[PBEsol] scandium trialuminide, loosely packed step along the [11-2] direction on the (111) facet, L12 structure, unreconstructed, one layer high, from the vicinal (132) surface with terraces 5.8 Å wide, lowest-energy edge termination in PBEsol at midway chemical potentials, whose least coordinated atom is Sc with 6 neighbours, with 0.33 more Sc atoms per period than the crystal and its terraces would have, for the Al atom with 6 neighbours within 3.46 Å: atomic shift from the bulk-truncated position perpendicular to the vicinal plane (positive toward the vacuum) = -0.16 angstrom, average change from bulk in the lengths of bonds to neighboring atoms = -2.7 %
[r²SCAN] amorphous phase of In-Ga-Zn-O with 1:3:6 cation stoichiometry, Ga atom (neighbours O at 1.83, 1.84, 1.87 and 1.90 Å; nearest metal Zn at 2.96 Å; 2.39 Å from the defect) at interstitial H (charge 0; as H on metal; nearest metals Zn at 1.8 Å, Zn at 1.8 Å, Ga at 2.4 Å, Ga at 2.7 Å and Zn at 3.0 Å) (remark: a learned potential made the glass; the structure isn't a minimum in HSE06; this method's Ga and In couplings were 30 to 70% too small in two measured radicals; the isotropic part lacks core polarization; this form is never the stable one in HSE06): ⁶⁹Ga isotropic HFC constant = -35.3 MHz, smallest-magnitude principal component of the ⁶⁹Ga HFC tensor = -34.8 MHz, principal ⁶⁹Ga HFCC (middle in magnitude) = -35.5 MHz, ⁶⁹Ga hyperfine principal value (largest in magnitude) = -35.7 MHz
[ωB97M-V/SMD//B3LYP-D4] the aqueous cleavage of the Ti-O bond of Ti(OH)2F-OTi(OH)3 (a cluster model of TiO2) by H2O2 (keeping its O-O bond), 3 further explicit waters, etchant at 1 mol/L, a path on which the metal first binds the new group (remark: this method missed its lab check; includes the metal's uptake of water; the metal may hold too few waters; forms with a further bridge, which can be much lower, were left out): electronic energy of the third intermediate relative to the separated reactants (with the bond whole and a new group other than water on the metal) = -126.4 kJ/mol, electronic energy change from the separated reactants to the fourth transition state (transfer of hydrogen) = -79.2 kJ/mol, electronic energy of the fourth intermediate relative to the separated reactants (with the bond whole and a new group other than water on the metal) = -123.9 kJ/mol, electronic energy of the fifth transition state (Ti–O bond breaking) relative to the isolated reactants = -92.4 kJ/mol, electronic energy ΔE of the product complex referenced to the free reactants = -87.9 kJ/mol
[rev-vdW-DF2] reaction Mo(C6H6)* → Mo(cyclo[CCHCHCHCHCH])* + H* on Mo(110) (remark: this method puts whole depositions too far uphill): reaction energy relative to isolated adsorbed species, without coadsorbate interactions = -0.38 eV
[scalar-relativistic r²SCAN] free pair of neutral sodium and lead atoms, spin treatment: unrestricted, state: lowest found: N_α − N_β at R = 0.25 Å = 1, N_α − N_β at R = 0.3 Å = 1, N_α − N_β at R = 0.35 Å = 1, N_α − N_β at R = 0.4 Å = 1, N_α − N_β at R = 0.45 Å = 1, N_α − N_β at R = 0.5 Å = 1
[RPBE ΔSCF on r²SCAN+rVV10 geometries] bare Ir(111) surface, Mo atom (in Cl3MoO; bonded to O and 3 Cl, and to 2 Ir of the surface) of reacted MoOCl4 (split into Cl3MoO (on Ir) and Cl (on Ir)), at a coverage of 0.98/nm² (remark: its lab check passed, but had no case like this; its calibration, in a metal, may not carry over; other products may be lower; less sure for a transition metal in a compound): BE(Mo 3d5/2) relative to the Fermi edge with single-line experimental calibration = 229.19 eV
[rev-vdW-DF2//r²SCAN+rVV10] amorphous Al2O3 with 7.2 OH per nm², reaction O-H* + Mo(PhEt)2 → O-Mo(PhEt)(PhEt·H)* (Mo(PhEt)2 = bis(ethylbenzene)molybdenum) at a full inhibitor layer of (dimethylamino)trimethylsilane (bound by SiMe3(NMe2) + H* → SiC3H9* + C2H7N; 2.7 per nm²), 1.11 nm² cell (remark: not checked against measurements; a spectator ligand has slipped on or left its metal; crowded by its periodic images; one patch of a glass that a learned potential made; the slab has a lower form): activation energy E_a referenced to the adsorbed state = 4.30 eV
[HSE06 (partly with r²SCAN force constants) + T-matrix] wurtzite ZnO [P63mc], As on O's site, charge -1 (remark: not checked against measurements; the defect's scattering is probably a little low; a weak resonance can come from the cell's size): frequency of resonant phonon scattering = 2.0 THz
[LDA] zinc blende Al0.75Sc0.25N doped with 2.08% B on the cation sites, zero pressure, one Al35Sc12BN48 SQS (remark: not checked against measurements): relative energy with respect to the wurtzite phase = 93.8 meV per formula unit
[scalar-relativistic r²SCAN] free pair of neutral sodium and hafnium atoms, spin treatment: unrestricted, state: lowest found: expectation value of the total spin-squared operator S² at r = 0.25 Å = 0.77, expectation value of the total spin-squared operator S² at r = 0.3 Å = 0.76, expectation value of the total spin-squared operator S² at r = 0.35 Å = 0.75, expectation value of the total spin-squared operator S² at r = 0.4 Å = 0.75, expectation value of the total spin-squared operator S² at r = 0.45 Å = 0.75, expectation value of the total spin-squared operator S² at r = 0.5 Å = 0.75
[r²SCAN on r²SCAN+rVV10 geometries] α-cristobalite SiO2(101) with 4.9 single silanols per nm², O atom (in CF2O; bonded to C, and to Si of the surface) of reacted COF2 (turned into CHF2O2 (with OH from the slab, on Si)), coverage 0.61 per nm² (remark: other products may be lower): Bader charge on O in the ground state = -1.43 e, Bader charge on O in the core-hole state, including the charge of the hole = -0.79 e, increase in the adsorbate's Bader electron population with the core hole (an overestimate of the charge transfer) = 0.27
[rev-vdW-DF2//r²SCAN+rVV10] clean Si(001)-(2×1) surface, reaction H2O(g) → OH* + H* (dissociative adsorption; OH goes to the Si atom and H to the Ge atom) at the two atoms of one dimer (bare Si and bare Ge), A = 2.36 nm² per surface cell (remark: not checked against measurements): E_ads before reaction (negative = bound) = -0.78 eV, ΔE_rxn from the separated reactants to the product = -1.93 eV
[RPBE//rev-vdW-DF2] dissociation of adsorbed CH2CHCHC into adsorbed CHCHCHC and H on Rh(211): forward activation barrier from the adsorbed reactant = 0.80 eV
[r²SCAN+rVV10] Hf(NEtMe)4 adsorbed on TiN(111), with a full layer of NH in the places of the next N, undissociated, 0.68 molecules/nm² (remark: an idealized termination): total Bader charge summed over the adsorbate atoms, net of nuclear charge = 0.00 e, adsorbate-induced work-function shift, Δφ = 0.03 eV
[ωB97M-V//ωB97X-D3(BJ)] gaseous BH(OH2), name: aquahydridoboron (remark: a structure keeps a stray imaginary mode): B(2p) character of the hole left by vertical ionisation = 48 %, B(2s) character of the hole left by vertical ionisation = 37 %, H(1s) character of the hole left by vertical ionisation = 8 %, contribution from outside the free atoms' occupied shells to the orbital emptied by vertical ionisation = 6 %, RMS radius of the vertically ionized orbital = 1.4 angstrom
[rev-vdW-DF2//r²SCAN+rVV10] otherwise H-covered 4H-SiC(000-1) with bilayer steps, reaction Si2H6(g) → SiH3* + SiH3* (dissociative adsorption; SiH3 goes to the C atom and SiH3 to the Si atom) at an atom of a step's edge and a top atom bonded to it (bare Si and bare C), 2.62 nm² cell (remark: r2SCAN+rVV10 missed its lab check on barriers): E_a (relative to the adsorbed state) = 0.02 eV, transition-state energy relative to the separated reactants = -0.52 eV, effective energy barrier (largest climb from any state to any later state on the path) = 0.02 eV
[HSE06 + Boltzmann transport with a constant relaxation time] CaCu5-type SrPt5, geometry optimized at the r²SCAN level (remark: the same calculation in r2SCAN missed its lab check on Hall coefficients for a constant mean free path; the mean Hall coefficient's sign depends on the scattering that is assumed): ordinary Hall effect (OHE) coefficient in a weak a-axis magnetic field at 295 K (negative for electrons) = 0.123 ×10⁻¹⁰ m³/C, ordinary weak-field Hall coefficient at 295 K with the field along the c axis (negative for electron-like carriers) = 1.72 ×10⁻¹⁰ m³/C, ordinary R_H at 295 K (low-field limit, directional average, negative if electron-like) = 0.654 ×10⁻¹⁰ m³/C
[r²SCAN+rVV10] fluorosilicate glass (SiOF) with 7% F (modelled as Si36F8O68), reaction Si-O + NH3 → Si-NH2 + H-O of one molecule with one Si-O bond, at one 1.62 Å bond picked as typical, with the attacked Si bonded to 4 O, and the leaving O to 2 Si at an angle of 150° to the bond, with the molecule beside it, before it reacts (remark: the glass is a bond-switching model): partial charge of the attacked silicon from Bader analysis = 3.28 e, Bader charge q(O) of the leaving atom = -1.64 e, net Bader charge on the reacting molecule's N = -1.19 e, Bader effective charge of the H atom that undergoes transfer = 0.39 e
[r²SCAN] amorphous InGaZnO4 of low density (5.24 g/cm³), O atom (bonded to 2 In and 1 Zn; 3.92 Å from the defect) at an O vacancy holding one H (charge +1; as H on metal; the missing O was bonded to 2 In, 1 Ga and 1 Zn; nearest metals Ga at 1.8 Å, Zn at 2.0 Å, In at 2.5 Å, In at 3.1 Å and In at 3.7 Å) (remark: not checked against measurements; a learned potential made the glass; without the cell's charged background, about 0.2 eV higher per unit of positive charge; with the core hole its sign may differ): O 1s XPS binding energy shift (initial-state approximation) referenced to the mean of all O sites in the defect-free film = 0.02 eV, O 1s BE shift (initial state only, same atom, defective minus pristine) = 0.21 eV
[harmonic transition-state theory on r²SCAN+rVV10//rev-vdW-DF2] AlH3F* → AlH3* + F* step on the Al-terminated γ-TiAl(110) slab (remark: the same calculation in rev-vdW-DF2 missed its lab check on barriers; the barrier may be far too high, as the path may not begin at the reactant's lowest pose; the slab's lower magnetic state isn't used): log10 of the reverse rate coefficient in s⁻¹ per surface site at 300 °C, for unit coverages of the reacting species = 9.6
[r²SCAN] gallium mononitride, complex formed by a F-on-N substitution and an O-on-N substitution, charge +1, atom: F with 3 Ga at 1.91 to 2.43 Å, part of the defect: ground-state Bader charge of F = -0.84 e
[rev-vdW-DF2] reaction Ta(N(CH3)2)5(NH2)* → Ta(N(CH3)2)4(NH2)* + N(CH3)2* on N-terminated ε-TaN(10-11): d(Ta–N) at the transition state for the bond being cleaved = 3.06 angstrom, absolute value of the transition-state imaginary frequency, frozen slab = 58 cm-1, net QTAIM charge on the adsorbate in the transition state = -0.62 e, zero-point energy contribution to the forward activation barrier = 0.00 eV
[B2GP-PLYP-D3(BJ)//ωB97X-D3(BJ)] the gas-phase dissociative ionization e⁻ + HCOOMe → CH2OCHO + H⁺ + 2 e⁻, parent molecule: methyl formate (remark: this method's mean absolute error is over its lab check's limit): reaction threshold energy from thermochemistry at 0 K = 17.71 eV
[scalar-relativistic r²SCAN] free pair of neutral nitrogen and selenium atoms, lowest-energy state found, classical scattering from the repulsive branch, Se incident on N at rest, as a function of laboratory energy (remark: not checked against measurements): elastic stopping cross section at 664 eV = 417 eV Å², elastic stopping cross section at 1991 eV = 720 eV Å², elastic stopping cross section at 6638 eV = 1100 eV Å², elastic stopping cross section at 19914 eV = 1450 eV Å²
[RPBE//PBE0-D3(BJ)] the gas-phase reaction Mo((CH3)3CN)2(N(CH3)2)2 → Mo((CH3)3CN)2(N(CH3)2) + N(CH3)2 (remark: not checked against measurements): reaction enthalpy at 298 K = 257.5 kJ/mol
[HSE06 (relaxed in HSE06)] hydrogen interstitial (H_i) in amorphous In-Zn oxide with In:Zn = 1:2, Fermi level at the conduction band edge, relative to ½H2 (remark: a learned potential made the glass; not checked against measurements): standard deviation of the site-dependent formation energy for the charge state q = +1 = 0.22 eV
[harmonic transition-state theory on RPBE//rev-vdW-DF2] the reaction Mo(cyclo[CCHCHCHCHCH])(C6H6)* → Mo(C6H6)* + cyclo[CCHCHCHCHCH]* on Si-terminated hexagonal MoSi2(10-11): log10 of the rate constant of the forward reaction in s⁻¹ at 200 °C = 12.9, log10 of the rate constant of the forward reaction in s⁻¹ at 300 °C = 12.9, log10 of the rate constant of the forward reaction in s⁻¹ at 400 °C = 12.8, log10 of the reverse rate coefficient in s⁻¹ per surface site at 300 °C, for unit coverages of the reacting species = 1.6
[r²SCAN] non-crystalline Ga-Zn oxide of metal composition Ga:Zn = 1:1, O atom (bonded to 2 Ga and 2 Zn; 2.74 Å from the defect) at interstitial H (charge -1; as a hydroxyl; nearest metals Ga at 2.4 Å, Ga at 2.5 Å, Zn at 2.5 Å, Ga at 2.7 Å and Ga at 2.9 Å) (remark: such values missed their lab check; a learned potential made the glass; metals trap two of the electrons, and in HSE06 such forms are almost never as stable as charge +1; includes a lasting rearrangement of the glass): ¹⁷O quadrupolar coupling constant C_Q = -2.91 MHz, EFG asymmetry parameter η = 0.77
[LC-ωPBE-D3(BJ)/SMD//B3LYP-D4] splitting of Sn(OH)3-OSn(OH)3 (SnO2 model cluster) at the Sn–O bond by H2O2 (its O–O bond remaining unbroken) under aqueous conditions, 1 M etchant, 3 more waters treated explicitly, bond from the metal to the incoming group forms first (remark: this method missed its lab check; the metal has fewer neighbors than in many solids, so may react far more easily than its film; the metal may hold too few waters; ωB97M-V's barriers on metals are below measured ones; forms with a further bridge, which can be much lower, were left out): ΔG‡(25 °C, largest rise from reactants or any earlier minimum) = 50.8 kJ/mol, decadic logarithm of the Eyring–Polanyi rate per bond in s⁻¹ at 25 °C with etchant at 1 mol dm⁻³ = 3.9
[ωB97M-V/SMD//B3LYP-D4] aqueous cleavage of the P-O bond of PO(OH)2-OPO(OH)2 (a cluster model of phosphosilicate glass) by F⁻, explicit solvation by 3 further H2O, 1 mol dm⁻³ etchant, by an associative mechanism (remark: this method missed its lab check): contribution of the gas-phase electronic energy to Δ‡G at T = 25 °C = 110.5 kJ/mol, continuum solvation contribution to the Gibbs energy of activation at 25 °C = -30.9 kJ/mol, ZPE part of the Gibbs barrier (25 °C) = -1.3 kJ/mol, thermal correction to ΔH‡ at 25 °C (ZPE not included) = 1.8 kJ/mol, activation entropy term −TΔS‡ at 25 °C = -3.0 kJ/mol
[ωB97M-V//ωB97X-D3(BJ)] gaseous Cl2O, name: dichlorine monoxide (remark: not checked against measurements; spin-contaminated): VDE of the anion (substantial bond elongation) = 3.80 eV
[PBEsol on HSE06 geometries] amorphous HfO2/amorphous In3GaZn2O8 heterostructure, model's only O atom bonded to two Hf, one Ga and one In in the amorphous HfO2 in a stack (remark: atoms' shifts narrowly missed their lab check; one small model of the interface; includes this model's interface dipole): O 1s initial-state CLS with respect to the average line position in the a-In3GaZn2O8 interior = 0.01 eV